Computed values

| Formula | Space group | System | Functional | Remark | Density of states within about 0.2 eV of the Fermi energy [states/eV per atom] |
|---|---|---|---|---|---|
| SnSeTe | P-3m1 | +1.5% biaxial strain in the (0001) plane | HISS | doubtful | 0.368 |